Simulation summary

Calculations on a tetragonal As$_2$MnO$_2$Sr$_2$Zn$_2$(103) slab [I4/mmm, #139] with r2SCAN meta-GGA yield an E$_{surf}$ of 0.75 J/m^2.